Simulation summary

vacuum-separated Hf₀.₅Zr₀.₅O₂ (100) slab containing 6 cation layers and constructed from the monoclinic structure (space group P21/c), alternating Hf and Zr planes, 1 × (2 N substituted for 3 O) per 27 Å² cell on each surface; r2SCAN+rVV10 (remark: not checked against measurements); relative change in interlayer spacing from the bulk value for cation layers 1 and 2 (layer 1 at the surface, mean of the two faces) -8.4 %; relative change in interlayer spacing from the bulk value for cation layers 2 and 3 (layer 1 at the surface, mean of the two faces) 0.2 %; relative change in interlayer spacing from the bulk value for cation layers 3 and 4 (layer 1 at the surface, mean of the two faces) -0.3 %
free-standing (110) slab of tetragonal (P42/nmc) ZrO₂ with 6 cation layers, 2 oxygen per 26 Å² of each face exchanged for 2 fluorine apiece, indices for lattice parameters 3.6, 3.6 and 5.2 Å; r2SCAN+rVV10 (remark: not checked against measurements; it may have no barrier to the lower form; only metastable); percent change in the distance between cation planes 1 and 2 with respect to the bulk (counting from the side with the higher vacuum level) 5.3 %; percent change in the distance between cation planes 2 and 3 with respect to the bulk (counting from the side with the higher vacuum level) -1.8 %; percent change in the distance between cation planes 3 and 4 with respect to the bulk (counting from the side with the higher vacuum level) 1.3 %; percent change in the distance between cation planes 4 and 5 with respect to the bulk (counting from the side with the higher vacuum level) -2.5 %; percent change in the distance between cation planes 5 and 6 with respect to the bulk (counting from the side with the higher vacuum level) 8.3 %
a free-standing (011) film of 4 cation layers cut from polar orthorhombic (Pca21) HfO2, polar axis c, 1×2 cell, with 1 × (O²⁻ added on the positive face and O²⁻ taken off on the negative face) per 74 Å² cell, faces named by its polarization as cut; r2SCAN+rVV10 (remark: not checked against measurements; the film left that phase as it relaxed, and what it became depends on the search); relative change in interlayer spacing from the bulk value for cation layers 1 and 2 (layer 1 at the positive face of the polarisation) -43.0 %; relative change in interlayer spacing from the bulk value for cation layers 2 and 3 (layer 1 at the positive face of the polarisation) 39.1 %; relative change in interlayer spacing from the bulk value for cation layers 3 and 4 (layer 1 at the positive face of the polarisation) -25.5 %
free-standing SnO₂ in the rutile structure (P42/mnm, (001) slab, thickness = 7 cation layers), zero adsorbate coverage; r2SCAN+rVV10 (remark: this method missed its lab check); relative change in interlayer spacing from the bulk value for cation layers 1 and 2 (layer 1 at the surface, mean of the two faces) -18.5 %; relative change in interlayer spacing from the bulk value for cation layers 2 and 3 (layer 1 at the surface, mean of the two faces) 10.1 %; relative change in interlayer spacing from the bulk value for cation layers 3 and 4 (layer 1 at the surface, mean of the two faces) -2.6 %
free-standing (100) film of 4 cation layers cut from body-centred tetragonal (P42/mnm) AlN, indexed with a = 5.3 Å, b = 5.3 Å, c = 3.1 Å, no adsorbates; r2SCAN+rVV10 (remark: this method missed its lab check); relative change in interlayer spacing from the bulk value for cation layers 1 and 2 (layer 1 at the surface, mean of the two faces) -5.7 %; relative change in interlayer spacing from the bulk value for cation layers 2 and 3 (layer 1 at the surface, mean of the two faces) -2.3 %
a free-standing (100) film of 6 cation layers cut from β (C2/m) Ga2O3, indexed on a 12.2 × 3.0 × 5.8 Å cell, 2×1 cell, with 2 NH3 taken up on each face per 35 Å² cell; r2SCAN+rVV10 (remark: not checked against measurements); relative change in interlayer spacing from the bulk value for cation layers 1 and 2 (layer 1 at the surface, mean of the two faces) 0.0 %; relative change in interlayer spacing from the bulk value for cation layers 2 and 3 (layer 1 at the surface, mean of the two faces) -0.8 %; relative change in interlayer spacing from the bulk value for cation layers 3 and 4 (layer 1 at the surface, mean of the two faces) -0.1 %
a free-standing (110) film of 8 cation layers cut from cubic (fluorite, Fm-3m) CeO2, bare; r2SCAN+rVV10 (remark: this method missed its lab check); relative change in interlayer spacing from the bulk value for cation layers 1 and 2 (layer 1 at the surface, mean of the two faces) -13.5 %; relative change in interlayer spacing from the bulk value for cation layers 2 and 3 (layer 1 at the surface, mean of the two faces) 6.9 %; relative change in interlayer spacing from the bulk value for cation layers 3 and 4 (layer 1 at the surface, mean of the two faces) -3.3 %; relative change in interlayer spacing from the bulk value for cation layers 4 and 5 (layer 1 at the surface, mean of the two faces) 2.5 %
unsupported (001) nanosheet of 3 cation layers taken from the θ polymorph of Al₂O₃ (C2/m), indexed with a = 11.8 Å, b = 2.9 Å, c = 5.6 Å, no adsorbates; r2SCAN+rVV10 (remark: this method missed its lab check); percent change in the distance between cation planes 1 and 2 with respect to the bulk (counting from the side with the higher vacuum level) 0.2 %; percent change in the distance between cation planes 2 and 3 with respect to the bulk (counting from the side with the higher vacuum level) 0.9 %